Within r²SCAN, the 42 Zn atoms in non-crystalline In–Ga–Zn oxide with [In]:[Ga]:[Zn] = 1:3:6 (no defects, quench #7) (remark: such values missed their lab check; a learned potential made the glass) is found to have an average magnitude of the ⁶⁷Zn quadrupole coupling constant C_Q over all Zn atoms of 21.1 MHz, a mean absolute ⁶⁷Zn quadrupolar coupling constant C_Q over the 38 sites coordinated by 4 O atoms of 20.5 MHz and a mean absolute ⁶⁷Zn quadrupolar coupling constant C_Q over the 3 sites coordinated by 5 O atoms of 15.9 MHz.
non-crystalline In–Ga–Zn oxide with [In]:[Ga]:[Zn] = 5:1:3 (undefected) was studied in LAK on r2SCAN geometries (remark: such values missed their lab check; a learned potential made the glass), where its mean size of the quadrupole coupling C_Q of ⁶⁷Zn, highest of 6 quenched samples equals 22.3 MHz, its 1σ configurational spread of the mean ⁶⁷Zn quadrupole coupling magnitude C_Q among 6 quenched configurations equals 1.0 MHz, its average magnitude of the ⁷¹Ga quadrupole coupling constant C_Q, mean of 6 quenched samples equals 14.9 MHz, its average magnitude of the ⁷¹Ga quadrupole coupling constant C_Q, minimum of 6 quenched samples equals 11.2 MHz, its average magnitude of the ⁷¹Ga quadrupole coupling constant C_Q, maximum of 6 quenched samples equals 17.7 MHz and its 1σ variation of the mean ⁷¹Ga C_Q magnitude across 6 quenched samples equals 2.3 MHz.
Within r²SCAN, the 24 Zn atoms in amorphous indium-zinc oxide (2:1 In:Zn) (no defects, quench #8) (remark: such values missed their lab check; a learned potential made the glass) is found to have an average magnitude of the ⁶⁷Zn quadrupole coupling constant C_Q over all Zn atoms of 20.0 MHz, a mean absolute ⁶⁷Zn quadrupolar coupling constant C_Q over the 19 sites coordinated by 4 O atoms of 20.5 MHz and a mean absolute ⁶⁷Zn quadrupolar coupling constant C_Q over the 5 sites coordinated by 5 O atoms of 18.0 MHz.
Within r²SCAN, the 12 Zn atoms in amorphous In-Ga-Zn oxide (In:Ga:Zn = 4:1:1) (defect-free, quenched sample 6) (remark: such values missed their lab check; a learned potential made the glass) is found to have an average magnitude of the ⁶⁷Zn quadrupole coupling constant C_Q over all Zn atoms of 19.9 MHz, a mean absolute ⁶⁷Zn quadrupolar coupling constant C_Q over the 9 sites coordinated by 4 O atoms of 20.8 MHz and a mean absolute ⁶⁷Zn quadrupolar coupling constant C_Q over the 3 sites coordinated by 5 O atoms of 17.4 MHz.
Within r²SCAN, the 54 Zn atoms in amorphous indium-zinc oxide (1:3 In:Zn) (no defects, quench #6) (remark: such values missed their lab check; a learned potential made the glass) is found to have an average magnitude of the ⁶⁷Zn quadrupole coupling constant C_Q over all Zn atoms of 21.4 MHz, a mean absolute ⁶⁷Zn quadrupolar coupling constant C_Q over the 49 sites coordinated by 4 O atoms of 20.0 MHz and a mean absolute ⁶⁷Zn quadrupolar coupling constant C_Q over the 3 sites coordinated by 5 O atoms of 21.7 MHz.